Computed values

4H-carborundum (P6₃mc, #186), carbon self-interstitial (Cᵢ), total spin moment of 2 μB in the 0 charge state and 1 μB in the -1 charge state, with a metastable structure in the 0 charge state; hybrid DFT (HSE06) (remark: such values missed their lab check); emission bandwidth at 0 K for hole capture by a center of charge -1: 0.48 eV
monoclinic hafnium(IV) oxide, pair made of oxygen-site fluorine and a vacancy on the oxygen sublattice (F_O–V_O), at O sites with 3 Hf neighbors (average 2.08 Å) and 3 Hf neighbors (average 2.08 Å), spin moment 1 μB in the +2 charge state and 0 μB in the +1 charge state, with the +1 charge state in a metastable structure; DD-r2SCAN (remark: the pair isn't bound at some charges; the host also self-traps holes; such values missed their lab check); emission bandwidth at 0 K for hole capture by a center of charge +1: 0.49 eV
β-trisilicon tetranitride, nitrogen-site arsenic (As_N), 3-coordinate N site, mean N–Si bond length 1.74 Å, spin-only moments 1 μB (charge -1) and 0 μB (charge -2), charge -2 in a higher-lying local minimum; DD-r2SCAN (remark: one charge is never the lowest (negative U); such values missed their lab check); emission bandwidth at 0 K for hole capture by a center of charge -2: 0.77 eV
c-elemental silicon, pair made of a substitutional carbon dopant and interstitial hydrogen (C_Si–Hᵢ), total magnetization (μB): 1 for q = 0, 0 for q = -1; DFT (r2SCAN) (remark: one charge would lose its carrier to a band; such values missed their lab check); emission bandwidth at 0 K for hole capture by a center of charge -1: 0.11 eV
α-germanium, substitutional iron dopant (Fe_Ge), total magnetization (μB): 5 for q = -1, 4 for q = -2; HISS (remark: such values missed their lab check); emission bandwidth at 0 K for electron capture by a center of charge -1: 0.06 eV; emission bandwidth at 0 K for hole capture by a center of charge -2: 0.06 eV
alpha-quartz SiO2 (P3221), interstitial F next to interstitial H, net spin 1 μB at charge -1 and 0 μB at charge -2; HISS (remark: one charge is never the lowest (negative U); the pair isn't bound at some charges; such values missed their lab check); emission bandwidth at 0 K for hole capture by a center of charge -2: 0.71 eV
wurtzite gallium mononitride, interstitial molybdenum (Moᵢ), total spin moment of 0 μB in the +4 charge state and 1 μB in the +3 charge state, with a metastable structure in the +3 charge state; DD-r2SCAN (remark: a lower electronic state was found; such values missed their lab check); emission bandwidth at 0 K for electron capture by a center of charge +4: 0.44 eV